1. SrMoCO2 [P4/mmm, no. 123]: SOGGA formation energy -1.29 eV/atom
2. Cu4ZnCdSn2S8 [C2, no. 5]: PET-OMat-S (machine-learned potential) volume 21.0 Å³/atom
3. intermetallic K2In [P6/mmm, no. 191]: AM05 volume 39.9 Å³/atom
4. CrRu2MgZn [Pmmn]: HSEsol theoretical band gap 0.00 eV
5. VSb3S8 [R-3m, no. 166], in the VSb3Se8 lattice: HSE06+D3(BJ) magnetic moment 0.17 μB/atom
6. C4H6S2 [P21/c]: HSE06+D3 theoretical band gap 2.75 eV
7. intermetallic NbPtCu4 [F-43m, no. 216], +2.4% (001) biaxial strain: BLYP density of states within about 0.2 eV of the Fermi level 0.601 states/eV per atom
8. CuP2VS6 [P2/c, no. 13]: PBEsol+DMFT (remark: not the ground state) theoretical band gap 0.00 eV
9. rubidium magnesium bismuth chloride RbMgBiCl6 [P312, no. 149], pressurized to 3 GPa: DFT-HSE06 theoretical band gap 4.97 eV
10. Zr2PtS6 [P-31m], -1% biaxial strain in the (0001) plane: HSE06+D3 strain normal to the (0001) plane 0.812 %
11. AlB3P3As [Cm, no. 8]: LAK hole mass (harmonic mean over directions) 0.344 m_e
12. intermetallic BaSrMg2In6 [C222, no. 21], -4.5% (001) biaxial strain: DFT-r2SCAN longest distance from Ba to its first shell of neighbours 3.848 Å, strain normal to the (001) plane 3.513 %
13. scandium tin telluride Sc2SnTe [I-42d, no. 122]: DFT-PBEsol volume 34.5 Å³/atom
14. intermetallic Ti5Cu6Al [Immm, no. 71], -0.8% (010) biaxial strain: DFT-PBEsol volume 13.7 Å³/atom
15. COSe [R3m, no. 160], +3% (10-10) biaxial strain: SevenNet-l3i5+D3(BJ) (machine-learned potential) volume 27.6 Å³/atom
16. SrO [Pm-3m], at 10 GPa: PBEsol+D3 (remark: doubtful) hole mass (harmonic mean over directions) 0.639 m_e
17. LaPt2SbAs [P4/nmm, no. 129]: DFT-r2SCAN formation energy -1.04 eV/atom
18. MoSeTe [Cm, no. 8], (100) in-plane biaxial strain of -1.5%, no out-of-plane cell relaxation: HSE06@PBE theoretical smallest direct gap 1.260 eV
19. nickel germanide Ni7Ge [P-6m2, no. 187], (0001) in-plane biaxial strain of +3.6%, no out-of-plane cell relaxation: DFT-HSE06 (remark: doubtful: the cell isn't fully relaxed) theoretical band gap 0.00 eV
20. calcium yttrium iron oxide CaYFe2O5 [P4/mmm, no. 123]: DFT-HSE06 bulk modulus 149 GPa
21. intermetallic WCo2Ni [I-4m2, no. 119]: SevenNet-l3i5 (machine-learned potential) lowest optical phonon at the zone centre (negative if imaginary) 131.8 cm⁻¹
22. V2MoS8 [Cmm2], at 1.5 GPa: r²SCAN+D3(BJ) theoretical band gap 0.00 eV
23. Li2GeTe3 [Imm2]: DFT (LDA) theoretical band gap 0.00 eV
24. intermetallic Cu5Zn4Ga [P4/mmm, no. 123]: PET-OMAD-S (machine-learned potential) (remark: without LO-TO splitting) highest zone-center phonon 204 cm-1